Simulation summary

## amorphous SiO2 with 4.1 OH per nm², reaction O-H* + O-Mg(EtCp)* → (O)2Mg* + EtCpH (later ligand exchange; following O-H* + Mg(EtCp)2 → O-Mg(EtCp)* + EtCpH; the grafted Mg is bonded to one O and one OH of the surface), 1.45 nm² cell
HSE06-D3(BJ)//r²SCAN+rVV10 results
remark: one patch of a glass that a learned potential made
E_LUMO − E_vac of the slab after reaction, with any gaseous byproduct removed: -3.03 eV